DFT results

hydroxylated α-cristobalite SiO2(101) (single silanols, 4.9 OH/nm²), gain peak (mostly the antisymmetric C-H stretch of CH3 bonded to C) in the infrared difference spectrum (after less before, reacting groups only, field normal to the surface, 20 cm-1 line width) of the step O-MoCl4* + AlEt3 → O-MoEtCl3* + AlEt2Cl (earlier: MoCl5 binds at O-H and loses Cl as HCl), supercell cross-section 1.6 nm² by r²SCAN+rVV10 (remark: such values missed their lab check in r2SCAN+rVV10; the product may have lower forms) → wave number (harmonic) 3083 cm⁻¹